* the reaction Mo(PhMe)2* → Mo(cyclo[C(CH2)CHCHCHCHCH])(PhMe)* + H* on Mo(110) precovered with 9.1 H per nm², 1.75 nm² cell: optB88-vdW//rev-vdW-DF2 (remark: the same calculation in rev-vdW-DF2 missed its lab check on clean surfaces' barriers; any barrier to entering the layer is left out) E_TS − E(gas-phase reactant) -1.27 eV